First-principles data

| Formula | Symmetry | System | Theory | Theoretical energy gap [eV] |
|---|---|---|---|---|
| NbMnNiAl | F-43m | - | OFR2 | 0.00 |
| CsLiZrF6 | P312 | -1.5% biaxial strain in the (0001) plane | hybrid DFT (HSE06) | 9.19 |
| TiNbCu₄Al₂ | P4/mmm | +2% biaxial strain in the (001) plane | WC | 0.00 |
| AuRhSe₂ | P6₃/mmc | +2.25% shear strain between [0001] and [11-20] | hybrid DFT (HSE06) | 0.89 |